DFT results

Crystal & Space group & System & Functional & Remark & Result & observed \\
\hline
ordered MgSn0.5Si0.5N2 & I-4 & neutral Si vacancy (VSi), cell size N_atoms = 40 & PBEsol & - & mean outward NN displacement Δr around the defect 0.403 angstrom; largest displacement of a host atom 0.407 angstrom & - \\
TiTaAl6 & Cmmm & +1.5% biaxial strain in the (001) plane, {110} in the parent tetragonal cell & PBEsol & - & density of electronic states g(E) within roughly 0.4 eV on either side of the Fermi level 0.309 states/eV per atom & - \\
Sn2SeTe & C2/m & (100) surface, 14.2 Å film & LDA & - & specific surface energy 0.41 J/m^2 & - \\
antifluorite potassium selenide(111) slab & Fm-3m & 12.9 Å thick film & HSE06@PBE & - & computed E_g^dir 3.036 eV & - \\
PtSeTe & P3m1 & neutral Pt on the Te site (PtTe), 27-atom supercell, referenced to the pure elements & PBE & - & E_f 0.78 eV & - \\
molybdenum(111) slab & Im-3m & 12.8 Å thick film & spline MEAM (force field) & - & specific surface energy 3.22 J/m^2 & Mo (Im-3m): mean surface energy = 1.96 J/m² (solid-vapor, at the melting point) \\
ordered W0.5Mo0.5Al5 & P312 & Sn-for-Al substitution (SnAl) (site 3 of 5), on 1 of 30 sublattice sites & PBE & doubtful: it includes the strain energy of another functional's geometry & substitution energy 1.46 eV & - \\
TiPdNi2Si4 & Pm & - & PBEsol & - & cell parameter a 5.670 angstrom; unit-cell parameter b 2.964 angstrom; cell length c 6.367 angstrom; cell angle beta (conventional cell) 91.02 degrees & - \\